Simulation summary

We ran ωB97X-D3(BJ) on the pre-reaction complex of the gas-phase ligand exchange NbHCl₄ + AlH₃ → NbH₂Cl₃ + AlH₂Cl (2S+1 = 1) and found that its separation of the aluminum and chlorine atoms between which the reaction forms a bond is 3.29 Å and its Al-Cl MBO (bond formed on reaction) is 0.02.
When AlF₃ + SnCl₄ → AlClF₂ + SnCl₃F (gas-phase ligand exchange) is calculated with ωB97X-D3(BJ), the d(Al–Cl) of the new bond in the first product is 2.06 Å, the Mayer bond order (MBO) of the newly formed Al–Cl bond in the first product is 1.27, the Hirshfeld atomic charge of aluminum in product 1 is 0.75 e, the distance between the newly bonded Sn and F atoms in the second product is 1.89 Å, the Mayer's bond order for the new tin-fluorine bond in the second-listed product is 0.87 and the Hirshfeld partial charge q(Sn) in the second product is 0.65 e.
When the abstraction reaction AlCl₃ + GeH₃ → AlCl₂ + GeH₃Cl in the gas phase is calculated with ωB97X-D3(BJ), the R_Al–Cl (reacting bond in reactant 1) is 2.07 Å, the MBO of the reacting Al–Cl bond in reactant 1 is 1.27 and the q_Hirshfeld(Al) in the first reactant is 0.54 e.
When the pre-reaction complex of the gas-phase ligand exchange MoO(CH₃)Cl₃ + Al(CH₃)₃ → MoO(CH₃)₂Cl₂ + Al(CH₃)₂Cl (2S+1 = 1) is calculated with ωB97X-D3(BJ), the separation of the aluminum and chlorine atoms between which the reaction forms a bond is 2.54 Å and the Al-Cl MBO (bond formed on reaction) is 0.27.
When the product complex of the gas-phase ligand exchange Co(tmeda)Cl2 + Al(CH3)3 → Co(tmeda)(CH3)Cl + Al(CH3)2Cl (quartet; tmeda: tetramethylethylenediamine) is calculated with ωB97X-D3(BJ), the separation of the aluminum and chlorine atoms between which the reaction forms a bond is 2.20 Å and the Al-Cl MBO (bond formed on reaction) is 0.82.
When the post-reaction complex of the ligand exchange IrCl(CO)₃ + AlI₃ → IrI(CO)₃ + AlClI₂ in the gas phase (2S+1 = 1) is calculated with ωB97X-D3(BJ), the separation of the aluminum and chlorine atoms between which the reaction forms a bond is 2.10 Å and the Al-Cl MBO (bond formed on reaction) is 1.20.
When the prereaction complex for gas-phase formation of Al(CH₃CH₂O)(CH₃)₂ and HCl from Al(CH₃)₂Cl and CH₃CH₂OH by protonolysis (2S+1 = 1) is calculated with ωB97X-D3(BJ), the Al–Cl distance (bond broken in the reaction) is 2.16 Å, the Al-Cl Mayer bond order (bond broken by the reaction) is 1.01, the H–O distance (bond broken in the reaction) is 0.97 Å, the H-O Mayer bond order (bond broken by the reaction) is 0.93, the separation of the aluminum and oxygen atoms between which the reaction forms a bond is 1.97 Å and the Al-O MBO (bond formed on reaction) is 0.47.
We ran ωB97X-D3(BJ) on the pre-reaction complex of the gas-phase insertion Al(CH₃)₂Cl + GeH₂ → Al(GeH₂Cl)(CH₃)₂ (2S+1 = 1) and found that its Al–Cl distance (bond broken in the reaction) is 2.11 Å, its Al-Cl Mayer bond order (bond broken by the reaction) is 1.16, its separation of the aluminum and germanium atoms between which the reaction forms a bond is 2.61 Å, its Al-Ge MBO (bond formed on reaction) is 0.41, its separation of the germanium and chlorine atoms between which the reaction forms a bond is 4.00 Å and its Ge-Cl MBO (bond formed on reaction) is 0.00.